{"formula": "adsorbed H₂O₂ on CH₃-terminated amorphous SiO₂, with 4.1 CH₃ per nm² bonded to surface Si", "case": "molecularly adsorbed at 0.69 per nm²", "xc": "ωB97M-V//r2SCAN+rVV10", "remark": "not checked against measurements; one small patch, and a learned potential made the glass; at best metastable, as a reacted form is lower in r2SCAN+rVV10", "adsorption energy E_ads (negative = exothermic) [eV]": -0.54}
{"formula": "HexSH adsorbed on Si(100)-(2×1), with one Cl on each dimer atom", "case": "molecularly adsorbed at 0.85 per nm²", "xc": "r2SCAN+rVV10", "remark": "not checked against measurements", "adsorption energy E_ads (negative = exothermic) [eV]": -0.45}
{"formula": "O₃ on hydroxylated m-HfO₂(1̄11) (2.3 terminal OH, 2.3 bridging OH, 2.3 H₂O per nm²)", "case": "molecularly adsorbed at 0.76 per nm²", "xc": "r2SCAN+rVV10", "remark": "not checked against measurements", "adsorption energy E_ads (negative = exothermic) [eV]": -0.88}
{"formula": "AlH2(EtCp) adsorbed on Al/Co-terminated CoAl(110)", "xc": "r2SCAN+rVV10//rev-vdW-DF2", "remark": "the same calculation in rev-vdW-DF2 missed its lab check; some starts fell apart, so it may be short-lived; the slab's lower magnetic state isn't used", "E_ads (negative if bound) [eV]": -4.60, "formation energy referenced to solid Al and gas-phase CH₄ and H₂ [eV]": 4.12}
{"formula": "cyclo[CH2CH2CH2CH2CH2] adsorbed on Ru(0001)", "xc": "optB88-vdW//rev-vdW-DF2", "remark": "the same calculation in rev-vdW-DF2 missed its lab check", "E_ads (negative if bound) [eV]": -0.69, "E_f (vs. CH₄(g), H₂(g)) [eV]": 2.79}
{"formula": "HCl adsorbed on Rh(111) with an Cl precoverage of 4.0 nm⁻²", "case": "1.01 nm² of surface per periodic cell", "xc": "optB88-vdW//rev-vdW-DF2", "remark": "the same calculation in rev-vdW-DF2 missed its lab check on clean surfaces; an adsorbed state may be short-lived", "E_ads (negative if bound) [eV]": -0.33, "ΔE_ads relative to the clean surface (positive = weaker adsorption) [eV]": 0.01}
{"formula": "AlCl3 adsorbed on Mo(321)", "xc": "optB88-vdW//rev-vdW-DF2", "remark": "the same calculation in rev-vdW-DF2 missed its lab check; some starts fell apart, so it may be short-lived", "E_ads (negative if bound) [eV]": -3.44, "formation energy referenced to solid Al and gas-phase HCl and H₂ [eV]": -6.72}
{"formula": "adsorbed atomic O on substrate-free monolayer MoS₂", "case": "adsorbate surface density 0.72 × 10¹⁸ m⁻²", "xc": "RPA+rSE@PBEsol//r2SCAN+rVV10", "remark": "not checked against measurements", "adsorption energy E_ads (negative = exothermic) [eV]": -3.23}
{"formula": "AlHMe2 adsorbed on bare cubic TaN(100), distorted", "case": "molecularly adsorbed at 0.65 per nm²", "xc": "rev-vdW-DF2", "remark": "the same calculation in r2SCAN+rVV10 missed its lab check; the thin slab distorts; counts from the monomer, though the vapour can be largely dimers; the surface is metastable, as it has a lower form", "adsorption energy E_ads (negative = exothermic) [eV]": -2.50}
{"formula": "NO adsorbed on Si-terminated CoSi2(111) precovered with 2.7 O per nm²", "case": "1.12 nm² cell", "xc": "RPBE//rev-vdW-DF2", "remark": "the same calculation in rev-vdW-DF2 missed its lab check on clean surfaces; the surface itself rearranges", "E_ads (negative if bound) [eV]": -1.54, "ΔE_ads relative to the clean surface (positive = weaker adsorption) [eV]": -0.51}
{"formula": "SiH4 adsorbed on fluorinated anatase TiO2(001), with 4.7 terminal F per nm²", "case": "molecularly adsorbed at 0.78 per nm²", "xc": "rev-vdW-DF2//r2SCAN+rVV10", "remark": "not checked against measurements; the real surface's reconstruction is left out", "adsorption energy E_ads (negative = exothermic) [eV]": -0.19}
{"formula": "pyrrole adsorbed on fluorinated α-Al2O3(0001), with 15.3 bridging F per nm²", "case": "molecularly adsorbed at 0.73 per nm²", "xc": "rev-vdW-DF2//r2SCAN+rVV10", "remark": "not checked against measurements", "adsorption energy E_ads (negative = exothermic) [eV]": -0.28}
{"formula": "Si₂Cl₆ on AlN(0001) with 75% of top Al sites capped by NH₂ and 25% by NH₃", "case": "molecularly adsorbed at 1.00 per nm²", "xc": "r2SCAN+rVV10", "remark": "not checked against measurements; the slab has an unscreened polarization field; at best metastable, as a reacted form is lower in r2SCAN+rVV10", "adsorption energy E_ads (negative = exothermic) [eV]": -0.53}
{"formula": "AlCl₃ on a β-Si₃N₄(0001) substrate with OH and NH areal densities of 6.0 and 6.0 nm⁻², respectively", "case": "molecularly adsorbed at 0.67 per nm²", "xc": "RPA@PBEsol//r2SCAN+rVV10", "remark": "not checked against measurements; counts from the monomer, though the vapour can be largely dimers; the surface is metastable, as it has a lower form; a bond of the surface opens", "adsorption energy E_ads (negative = exothermic) [eV]": -2.03}
{"formula": "SiI4 adsorbed on Si-terminated tetragonal MoSi2(112) precovered with 7.3 Si per nm²", "case": "1.24 nm² cell", "xc": "r2SCAN+rVV10//rev-vdW-DF2", "remark": "the same calculation in rev-vdW-DF2 missed its lab check on clean surfaces; the search may have missed a lower arrangement of the layer", "E_ads (negative if bound) [eV]": -0.87}
{"formula": "CH3 adsorbed on Ir(111) precovered with 5.8 I per nm²", "case": "1.03 nm² cell", "xc": "r2SCAN+rVV10//rev-vdW-DF2", "remark": "the same calculation in rev-vdW-DF2 missed its lab check on clean surfaces", "E_ads (negative if bound) [eV]": -2.09, "ΔE_ads relative to the clean surface (positive = weaker adsorption) [eV]": 0.06}